Calculated properties

amorphous Ga-Zn-O with Ga:Zn = 5:1, Ga atom (with a share of the trapped electrons; neighbours O at 1.86, 1.90 and 1.91 Å; nearest metal Ga at 2.61 Å; 3.68 Å from the defect) at interstitial H (charge -1; as a hydroxyl; nearest metals Ga at 2.4 Å, Ga at 2.6 Å, Zn at 2.7 Å, Ga at 3.0 Å and Ga at 3.2 Å) by DFT-r2SCAN (remark: a learned potential made the glass; metals trap two of the electrons; includes a lasting rearrangement of the glass) => change in atomic-sphere s occupancy Δn_s (same atom, with the defect minus without) 0.11
amorphous In-Zn oxide (In:Zn = 2:1), In atom (with a share of the trapped electrons; neighbours O at 2.11, 2.12, 2.18 and 2.28 Å; nearest metal Zn at 3.07 Å; 2.79 Å from the defect) at interstitial H (charge -1; as a hydroxyl; nearest metals Zn at 2.4 Å, Zn at 2.7 Å, Zn at 2.7 Å, In at 2.8 Å and In at 2.9 Å) by DFT-r2SCAN (remark: a learned potential made the glass; it may ionize in a larger cell; metals trap two of the electrons, and in HSE06 such forms are almost never as stable as charge +1; includes a lasting rearrangement of the glass) => change in atomic-sphere s occupancy Δn_s (same atom, with the defect minus without) 0.05
amorphous In-Ga oxide (In:Ga = 1:5), In atom (with a share of the trapped electrons; neighbours O at 2.10, 2.16 and 2.24 Å; nearest metal Ga at 2.64 Å; 1.35 Å from the defect) at an O vacancy (charge 0; the missing O was bonded to 1 In and 2 Ga; nearest metals In at 1.4 Å, Ga at 1.5 Å, Ga at 2.5 Å, In at 3.4 Å and Ga at 3.6 Å) by DFT-r2SCAN (remark: a learned potential made the glass) => change in atomic-sphere s occupancy Δn_s (same atom, with the defect minus without) 0.15